DFT results

RPBE run on diffusion of the pair of substitutional W and a vacancy on Al sites along the Σ5 (310)[001] symmetric tilt grain boundary in CsCl-type IrAl (remark: not checked against measurements; not relaxed in its magnetic state) finished: defect segregation energy, E_seg, from the IrAl bulk to the boundary (negative for attraction) = -1.29 eV